{"compound": "electron-induced dipolar dissociation (DD) of an isolated GaS molecule into Ga⁺ and S⁻", "method": "B2GP-PLYP-D3(BJ)//ωB97X-D3(BJ)", "remark": "not checked against measurements", "thermodynamic energy threshold E_thr at 0 K [eV]": 7.51}
{"compound": "gas-phase dissociative ionization e⁻ + MgMe(NH2) → Mg(NH2) + CH3⁺ + 2 e⁻", "method": "r2SCAN-D4//ωB97X-D3(BJ)", "remark": "not checked against measurements", "thermodynamic energy threshold E_thr at 0 K [eV]": 12.61}
{"compound": "gas-phase ion-pair formation e⁻ + PhEt → Ph⁻ + C2H5⁺ + e⁻", "system": "parent molecule: ethylbenzene", "method": "r2SCAN-D4//ωB97X-D3(BJ)", "remark": "not checked against measurements", "thermodynamic energy threshold E_thr at 0 K [eV]": 11.35}
{"compound": "gas-phase ion-pair formation e⁻ + IrCp(py) → IrCp⁻ + pyridine⁺ + e⁻", "system": "py: pyridine", "method": "r2SCAN-D4//ωB97X-D3(BJ)", "remark": "not checked against measurements", "thermodynamic energy threshold E_thr at 0 K [eV]": 11.14}
{"compound": "the gas-phase ion-pair formation e⁻ + Pd(CO)2 → Pd(CO)⁻ + CO⁺ + e⁻", "method": "B2GP-PLYP-D3(BJ)//ωB97X-D3(BJ)", "remark": "not checked against measurements", "thermodynamic energy threshold E_thr at 0 K [eV]": 15.01}
{"compound": "gas-phase dissociative electron attachment e⁻ + TMDSO → CH3SiHOSiH(CH3)2⁻ + CH3", "system": "parent molecule: 1,1,3,3-tetramethyldisiloxane", "method": "PBE0-D3(BJ)//ωB97X-D3(BJ)", "remark": "not checked against measurements", "thermodynamic energy threshold E_thr at 0 K [eV]": 2.79}
{"compound": "the gas-phase dissociative electron attachment e⁻ + GeH2(NCMe) → GeH(NCMe) + H⁻", "system": "NCMe: acetonitrile", "method": "B2GP-PLYP-D3(BJ)//ωB97X-D3(BJ)", "remark": "not checked against measurements", "thermodynamic energy threshold E_thr at 0 K [eV]": 2.35}
{"compound": "dipolar dissociation (DD) channel e⁻ + BCl2(AsH3) → Cl⁻ + [BCl(AsH3)]⁺ + e⁻ (gas phase)", "method": "B2GP-PLYP-D3(BJ)//ωB97X-D3(BJ)", "remark": "not checked against measurements", "thermodynamic energy threshold E_thr at 0 K [eV]": 7.51}
{"compound": "the gas-phase dissociative ionization e⁻ + MoMeF → MoMe + F⁺ + 2 e⁻", "method": "B2GP-PLYP-D3(BJ)//ωB97X-D3(BJ)", "remark": "not checked against measurements", "thermodynamic energy threshold E_thr at 0 K [eV]": 22.54}
{"compound": "gas-phase electron-impact dissociative ionization CH2SiH3 + e⁻ → CH2⁺ + SiH3 + 2e⁻", "system": "parent molecule: silylmethyl radical", "method": "CCSD(T)//ωB97X-D3(BJ)", "remark": "not checked against measurements", "thermodynamic energy threshold E_thr at 0 K [eV]": 14.47}
{"compound": "electron-induced dipolar dissociation (DD) of an isolated PdH molecule into Pd⁺ and H⁻", "method": "r2SCAN-D4//ωB97X-D3(BJ)", "remark": "not checked against measurements; includes a large, rough spin-orbit shift", "thermodynamic energy threshold E_thr at 0 K [eV]": 10.28}
{"compound": "the gas-phase ion-pair formation e⁻ + SiMe(OMe)2 → SiMe(OMe)⁺ + OCH3⁻ + e⁻", "method": "r2SCAN-D4//ωB97X-D3(BJ)", "remark": "not checked against measurements", "thermodynamic energy threshold E_thr at 0 K [eV]": 9.66}
{"compound": "electron-induced ion-pair dissociation of gaseous Si(O)H(OH) into OH⁻ and rearranged Si(O)H⁺", "method": "ωB97M-V//ωB97X-D3(BJ)", "remark": "not checked against measurements", "thermodynamic energy threshold E_thr at 0 K [eV]": 9.72}
{"compound": "gas-phase dissociative electron attachment e⁻ + PCl2(NHtBu) → PCl(NHtBu) + Cl⁻", "method": "r2SCAN-D4//ωB97X-D3(BJ)", "remark": "not checked against measurements", "thermodynamic energy threshold E_thr at 0 K [eV]": -0.15}
{"compound": "the gas-phase dissociative ionization e⁻ + TeH(OMe) → Te(OMe)⁺ + H + 2 e⁻", "method": "PBE0-D3(BJ)//ωB97X-D3(BJ)", "remark": "not checked against measurements", "thermodynamic energy threshold E_thr at 0 K [eV]": 10.84}
{"compound": "gas-phase dissociative ionization e⁻ + Hacnac → CH3NHC(CH3)CHCO + CH3⁺ + 2 e⁻", "system": "parent molecule: 4-methylamino-3-penten-2-one", "method": "ωB97M-V//ωB97X-D3(BJ)", "thermodynamic energy threshold E_thr at 0 K [eV]": 13.41}
{"compound": "dipolar dissociation (DD) channel e⁻ + TiCl(OH) → Cl⁻ + [Ti(OH)]⁺ + e⁻ (gas phase)", "method": "ωB97M-V//ωB97X-D3(BJ)", "remark": "not checked against measurements", "thermodynamic energy threshold E_thr at 0 K [eV]": 7.96}
{"compound": "gas-phase dissociative electron attachment e⁻ + InH2(OiPr) → InH2 + OiPr⁻", "method": "r2SCAN-D4//ωB97X-D3(BJ)", "remark": "not checked against measurements", "thermodynamic energy threshold E_thr at 0 K [eV]": 1.53}
{"compound": "gas-phase reaction e + H2NCH2CH2NH2 → NH2CH2CH2NH⁺ + H + 2e with rearrangement of the fragment ion", "system": "parent molecule: ethylenediamine", "method": "CCSD(T)//ωB97X-D3(BJ)", "thermodynamic energy threshold E_thr at 0 K [eV]": 9.28}
{"compound": "reaction TaClBr2(g) + e⁻ → TaBr2(g) + Cl⁻(g)", "method": "PBE0-D3(BJ)//ωB97X-D3(BJ)", "remark": "not checked against measurements; a ground state's spin is unsure", "thermodynamic energy threshold E_thr at 0 K [eV]": 1.21}
{"compound": "reaction CrOF(g) + e⁻ → CrO(g) + F⁻(g)", "method": "PBE0-D3(BJ)//ωB97X-D3(BJ)", "remark": "not checked against measurements", "thermodynamic energy threshold E_thr at 0 K [eV]": 2.20}
{"compound": "gas-phase dissociative electron attachment e⁻ + SiCpF3 → SiCpF2 + F⁻", "method": "PBE0-D3(BJ)//ωB97X-D3(BJ)", "remark": "not checked against measurements", "thermodynamic energy threshold E_thr at 0 K [eV]": 3.47}
{"compound": "dipolar dissociation (DD) channel e⁻ + IrO2H2 → O⁻ + [Ir(O)H2]⁺ + e⁻ (gas phase)", "method": "PBE0-D3(BJ)//ωB97X-D3(BJ)", "remark": "not checked against measurements", "thermodynamic energy threshold E_thr at 0 K [eV]": 12.41}
{"compound": "the gas-phase dissociative electron attachment e⁻ + MoI → Mo + I⁻", "method": "CCSD(T)//ωB97X-D3(BJ)", "remark": "not checked against measurements", "thermodynamic energy threshold E_thr at 0 K [eV]": -0.41}